Computed values

r2SCAN meta-GGA predicts that AgAl2 (space group #164) has a volume-normalised absorption cross-section of a small spherical particle in water over 400–700 nm of 7.1 μm²/μm³ and a volume-normalised absorption cross-section of a small spherical particle in water over 700–1350 nm of 1.9 μm²/μm³. r2SCAN meta-GGA gives GdMg3 (space group #225) an elastic shear modulus of 29.1 GPa, an E-modulus of 70.6 GPa, a Poisson's ratio of 0.22, a ρ of 3.88 g/cm³, an inverse volume compressibility of 41.4 GPa and a universal anisotropy factor AU of 1.5. r2SCAN+rVV10 gives C12H8FeN10 (space group #12) an avg. Bader charge (Fe) of 1.42 e, an avg. Bader charge (C) of 0.75 e, an avg. Bader charge (N) of -1.13 e and an avg. Bader charge (H) of 0.12 e. r2SCAN meta-GGA predicts that Sr3Au2In4 (space group #12) has an unscreened Drude plasma energy of 3.23 eV, a minimum Drude plasma frequency over polarization directions of 2.33 eV, a lowest plasmon excitation energy of 10.86 eV, a plasmonic figure of merit −ε′/ε″ at 633 nm of 0.27, a solar-weighted absorptance of an optically thick sample of 42 % and a visible light transmittance of a 10 nm film of 26 %.